[r2SCAN+rVV10] Rb2Ag2NpS4 (C2/m, monoclinic): shortest Ag–S bond length = 2.51 angstrom, shortest Np–S bond length = 2.71 angstrom, shortest Rb–S bond length = 3.34 angstrom
[r2SCAN+rVV10] Rb7H5Se (Cmcm, orthorhombic): ΔE_hull = 26 meV per atom, cohesive energy of the solid = 2.03 eV atom⁻¹, theoretical density = 2.97 g/cm^3
[r2SCAN+U] VSb4O12 (P1, triclinic): elastic stiffness constant C24 = -17.5 GPa, elastic stiffness constant C25 = 2.1 GPa, elastic stiffness constant C26 = 21.8 GPa, elastic stiffness constant C34 = -18.0 GPa, elastic stiffness constant C35 = 4.2 GPa, elastic stiffness constant C36 = -16.2 GPa
[r2SCAN] Ca2ZrTiAs4 (P2/m): elastic stiffness constant C11 = 139 GPa, elastic stiffness constant C12 = 38.9 GPa, elastic stiffness constant C13 = 51.4 GPa, elastic stiffness constant C22 = 141 GPa, elastic stiffness constant C23 = 51.7 GPa, elastic stiffness constant C33 = 130 GPa
[HSE06] Rb4Pa3Si4O17 (C2/m, monoclinic): calculated E_gap = 0.45 eV
[r2SCAN+rVV10] Ge5Te6 (R-3m): ⟨V_Bader⟩(Ge) = 19.6 Å3, ⟨V_Bader⟩(Te) = 33.2 Å3
[r2SCAN+rVV10] AgBiTe2 (Pnma, orthorhombic): conduction-band effective mass = 0.14 m_e
[r2SCAN] CaCr2O7 (P21): E(VB) − E(VB−1) = 0.00 eV
[r2SCAN+rVV10] Tl4Sn5Sb8Se24 (C2/m, monoclinic): free-carrier plasma frequency = 0.52 eV, Fermi velocity vF (rms) = 1.85 ×10⁵ m/s, ρ·λ = 369 ×10⁻¹⁶ Ω m², lowest free-carrier plasma energy = 0.25 eV, plasma frequency along the direction where it is highest = 0.73 eV, ρλ along the most favorable axis = 207 ×10⁻¹⁶ Ω m²
[r2SCAN] Y3Cu2Ga7 (Cmmm, orthorhombic): bare conduction-electron plasma energy Ep = 4.63 eV, minimum principal-axis bare plasma energy ħω_p,min = 2.65 eV, lowest plasmon energy = 14.17 eV, localized surface plasmon resonance quality factor −ε1/ε2 at 633 nm = 0.22, percentage of solar radiation absorbed by an opaque slab = 38 %, daylight transmission at 10 nm thickness = 25 %
[r2SCAN] Y3Zn3Ga (Imm2): Ga 4p orbital occupancy per atom = 2.9, DOS-weighted average of E − EF over occupied Ga 4p states = -2.19 eV
[r2SCAN] Ba2CuAu3Ge4 (P-4m2, tetragonal): Ba 5d projected DOS at the Fermi level (states/eV per Ba atom) = 0.39, Cu 3d projected DOS at the Fermi level (states/eV per Cu atom) = 0.16, Au 5d projected DOS at the Fermi level (states/eV per Au atom) = 0.12, Ge 4s projected DOS at the Fermi level (states/eV per Ge atom) = 0.054, Ge 4p projected DOS at the Fermi level (states/eV per Ge atom) = 0.53
[r2SCAN] YAg8 (I4/mmm, tetragonal): V/N = 18.6 Å³/atom
[r2SCAN] Fr3Rb2AtO6 (C2/m, monoclinic): ΔE_hull = 3 meV per atom, theoretical density = 6.86 g/cm^3, formation energy with SOC = -1.099 eV atom⁻¹
[r2SCAN] RuAs3 (P-1): bulk modulus B = 129 GPa
[r2SCAN] Sc2Co3Rh (P6_3/mmc, hexagonal): 450 nm reflectance = 61 %, 550 nm reflectance = 56 %, 633 nm reflectance = 55 %, 650 nm reflectance = 55 %